With rev-vdW-DF2, we obtain for the elementary step Al(C2H5)3F* + * → Al(C2H5)2F* + C2H5* on Al-terminated Al3Ta(110) (remark: this method missed its lab check) a forward activation barrier from the adsorbed reactant of 0.53 eV.
Calculations on the gas-phase dissociative electron attachment e⁻ + OsOF4 → OsF4 + O⁻ with PBE0-D3(BJ)//ωB97X-D3(BJ) (remark: not checked against measurements; a ground state's spin is unsure) yield a thermodynamic threshold (T = 0 K) of 3.22 eV.